formula & case & theory & remark & result \\
\hline
gamma-InSe & point defect Cu_i & r2SCAN+rVV10 with HSE06 band edges & a lower state may be missing & highest stable charge q 1 e; lowest thermodynamically stable charge state 0.00 e \\
hydroxylated m-HfO2(001) at a bridging OH coverage of 7.6 nm⁻² & surface Hf atom (bonded to 6 O, and to O of the adsorbate; 1.0 Å below the adsorbate-free surface's top heavy atom) beside reacted acetylacetone (enol) (split into C5H7O2 (on Hf) and H (on O)), surface coverage 0.95 nm⁻² & r2SCAN ΔSCF on r2SCAN+rVV10 geometries & its lab check passed, but had no case like this; its calibration, in a metal, may not carry over; other products may be lower; less sure for a transition metal in a compound & Hf 4f7/2 core-level binding energy (CLBE, from the surface's pre-adsorption vacuum level, aligned to one measured peak) 21.71 eV \\
peroxide-type STH defect (q = +2) in a-InGaZnO (In/Ga/Zn = 2/1/1) & on atoms at most a few Å from an O site at the VB maximum, starting bond distances to Zn/In/In = 1.92/2.06/2.13 Å & HISS & a learned potential made the glass; not checked against measurements, and a related check on crystals missed; one site in one model & Ec − ε(+2/0) 1.97 eV; ε(+2/0) − Ev 1.26 eV \\
amorphous InGaZnO4 of low density (5.53 g/cm³) & O atom (bonded to 3 In; 3.61 Å from the defect) at interstitial H (charge -1; as a hydroxyl; nearest metals Ga at 2.4 Å, In at 2.6 Å, In at 2.8 Å, Ga at 2.8 Å and In at 2.8 Å) & r2SCAN & such values missed their lab check; a learned potential made the glass; the structure isn't a minimum in HSE06; metals trap two of the electrons, and in HSE06 such forms are almost never as stable as charge +1; includes a lasting rearrangement of the glass & ¹⁷O quadrupolar coupling constant C_Q 3.55 MHz; asymmetry ηQ of the quadrupole coupling tensor 0.60 \\